Computed values

With CCSD(T)//ωB97X-D3(BJ), we obtain for SrF⁻ formation by electron attachment to gas-phase SrF2 with loss of a neutral fluorine atom (remark: not checked against measurements) a thermochemical threshold energy at 0 K of 4.88 eV. Calculations on the gas-phase dissociative electron attachment e⁻ + BMe2(iPr) → BMe(iPr) + CH3⁻ with CCSD(T)//ωB97X-D3(BJ) (remark: not checked against measurements) yield a thermochemical threshold energy at 0 K of 4.34 eV. Calculations on the gas-phase dissociative electron attachment e⁻ + WO2Me → WO2 + CH3⁻ with PBE0-D3(BJ)//ωB97X-D3(BJ) (remark: not checked against measurements) yield a thermochemical threshold energy at 0 K of 3.51 eV. With r2SCAN-D4//ωB97X-D3(BJ), we obtain for the gas-phase dissociative ionization e⁻ + IrMe(CO)4 → Ir(CO)4 + CH3⁺ + 2 e⁻ (remark: not checked against measurements) a thermochemical threshold energy at 0 K of 12.23 eV. With B2GP-PLYP-D3(BJ)//ωB97X-D3(BJ), we obtain for the gas-phase dissociative ionization e⁻ + HiPr-amd → CH3CHNHC(CH3)NCH(CH3)2⁺ + CH3 + 2 e⁻ (parent molecule: N,N'-diisopropylacetamidine) (remark: this method's mean absolute error is over its lab check's limit) a thermochemical threshold energy at 0 K of 8.86 eV. With r2SCAN-D4//ωB97X-D3(BJ), we obtain for electron capture by gaseous Al(O2CH)3 with loss of O2CH and rearrangement of the resulting Al(O2CH)2⁻ ion (remark: not checked against measurements) a thermochemical threshold energy at 0 K of 4.35 eV. With PBE0-D3(BJ)//ωB97X-D3(BJ), we obtain for gas-phase ion-pair production with cation rearrangement (e⁻ + Si(CF3)4 → Si(CF3)3⁺ + CF3⁻ + e⁻) (remark: not checked against measurements) a thermochemical threshold energy at 0 K of 8.52 eV. Calculations on the gas-phase ion-pair formation e⁻ + SiMe4 → SiMe3⁺ + CH3⁻ + e⁻ with CCSD(T)//ωB97X-D3(BJ) (remark: not checked against measurements) yield a thermochemical threshold energy at 0 K of 10.14 eV. Calculations on the gas-phase dissociative electron attachment e⁻ + Se(SiMe3)F → SeF⁻ + SiMe3 with CCSD(T)//ωB97X-D3(BJ) (remark: not checked against measurements) yield a thermochemical threshold energy at 0 K of 1.11 eV. With r2SCAN-D4//ωB97X-D3(BJ), we obtain for the gas-phase dissociative electron attachment e⁻ + Cu(NH3) → Cu⁻ + NH3 (remark: not checked against measurements) a thermochemical threshold energy at 0 K of -0.52 eV. Calculations on OsOCl2⁻ formation by electron attachment to gas-phase OsOCl3 with loss of a neutral chlorine atom with CCSD(T)//ωB97X-D3(BJ) (remark: not checked against measurements; some of this molecule's thresholds have a large triples correction) yield a thermochemical threshold energy at 0 K of 0.05 eV. Calculations on the gas-phase ion-pair formation e⁻ + OsCl → Os⁺ + Cl⁻ + e⁻ with PBE0-D3(BJ)//ωB97X-D3(BJ) (remark: not checked against measurements; includes a large, rough spin-orbit shift) yield a thermochemical threshold energy at 0 K of 8.39 eV.